Calculated properties

ωB97M-V/SMD//B3LYP-D4 predicts that HF-assisted hydrolysis of the Si–N bond in the silicon nitride cluster model Si(OH)3-NHSiH3 in aqueous solution (3 further explicit waters, etchant at 1 mol/L, associative path) (remark: this method missed its lab check; another of the molecules may react from a side branch more easily; ωB97M-V's Si-N barriers are far below those from measured etch rates) has a gas-phase electronic contribution to the activation free energy at 25 °C of -23.3 kJ mol⁻¹, a continuum solvation correction ΔΔG_solv to the free-energy barrier at 25 °C of -3.6 kJ mol⁻¹, a zero-point vibrational energy (ZPVE) contribution to the Gibbs energy of activation at 25 °C of 18.2 kJ mol⁻¹, a thermal enthalpy term ΔH‡_therm of the Gibbs energy of activation at 25 °C of -3.9 kJ mol⁻¹ and an activation entropy term −TΔS‡ at 25 °C of 62.0 kJ mol⁻¹.
DFT (r2SCAN) predicts that lanthanum on the titanium site (La_Ti) in Ti3SiC2 (No. 194) (the lowest of the inequivalent sites) has a QTAIM atomic charge q(La) of 1.38 e, a La site moment, m(La) of 0 Bohr magnetons, a relaxation volume ΔV_rel of 15.6 Å^3, a shortest lanthanum-carbon distance of 2.60 Å, a shortest lanthanum-silicon distance of 2.99 Å and a shortest lanthanum-titanium distance of 3.23 Å.
DLPNO-CCSD(T)/CBS//B3LYP-D4 plus ωB97M-V/SMD solvation gives the aqueous cleavage of the Si-P bond of Si(OH)3-PH2 (a cluster model of phosphorus-doped silicon) by water (3 further explicit waters, in pure water, associative path) (remark: this method missed its lab check) a Gibbs free energy barrier at 25 °C (largest rise from the reactants or any preceding minimum) of 94.9 kJ mol⁻¹ and a lg(k/s⁻¹) per bond from Eyring theory in pure H2O at 25 °C of -3.8.
ωB97M-V/SMD//B3LYP-D4 predicts that aqueous-phase scission of the indium–oxygen bond in In(OH)2(H2O)-OIn(OH)2(H2O) (a molecular model for In2O3) by H3PO4 (3 further explicit waters, etchant at 1 mol/L, a path on which the metal first binds the new group) (remark: this method missed its lab check; includes the metal's uptake of water; the metal may hold too few waters; forms with a further bridge, which can be much lower, were left out) has a G_rel of the product complex (25 °C, reference: infinitely separated reactants) of -92.6 kJ mol⁻¹.